Calculated properties

Within SevenNet-l3i5 (machine-learned potential), trigonal La5ScO9 (P3m1, No. 156) (remark: without LO-TO splitting) is found to have a highest zone-center phonon of 615 cm⁻¹. KZnP (P63/mmc) (+2% biaxial strain in the (0001) plane, other dimensions held) was studied in DFT (r2SCAN) (remark: without LO-TO splitting), where its highest zone-center phonon equals 296 cm⁻¹. Within PET-OMat-S (machine-learned potential), LaInN2 (P4/mmm) (remark: without LO-TO splitting) is found to have a highest zone-center phonon of 408 cm⁻¹. tetragonal TiIn (P4/mmm, No. 123) was studied in WC (remark: without LO-TO splitting), where its highest zone-center phonon equals 242 cm⁻¹.